First-principles data

DFT-r2SCAN gives Cu on W's site in amorphous W2N (mean over sites) (remark: not checked against measurements; a learned potential made the glass; only 2 sites gave a value; sites were chosen for an easy hop of the host's atom) a barrier to hop into a neighbouring W vacancy of 0.37 eV and an activation energy of the vacancy hop relative to W's own (barrier difference less binding) of -0.87 eV.